DFT results

According to SCAN, a 2D slab of ordered Al$_{0.5}$Ga$_{0.5}$Se$_{0.5}$S$_{0.5}$ (remark: doubtful) has an ionization potential of 6.27 eV.

According to PET-MAD-S 1.6 (machine-learned potential), ScAlB2N4 in P3m1 has a volume of 9.1 Å³ per atom.

At the DFT (PBE) level, a (11$\bar{2}$0)-oriented surface of AlB$_2$P$_3$ in P3m1 (3.4 Å thick) shows a surface energy of 0.62 J/m².

According to PET-OMAD-S (machine-learned potential), ordered Hf$_{0.75}$Zr$_{0.25}$S$_2$ in P$\bar{3}$m1 (remark: doubtful: it includes the strain energy of another functional's geometry) has a formation energy of -1.60 eV per atom.

At the HSE06@PBE level, a (100)-oriented surface of tetragonal ZrO$_2$ (7.2 Å thick) shows an ionization potential of 7.07 eV.

According to MACE-MPA-0 (machine-learned potential), V substituting for W in tetragonal WSi2 in I4/mmm (under -1.2% of biaxial strain in the (001) plane, 1 in 9) has a substitution energy of -0.33 eV.

At the DFT (PBEsol) level, a 2D slab of CrTiO$_2$Cl$_2$ shows a computed band gap of 0.00 eV.

According to PET-OMat-S (machine-learned potential), the (110) surface of MnIrB4 in Pmm2 (9.7 Å film) has a surface energy of 1.78 J/m².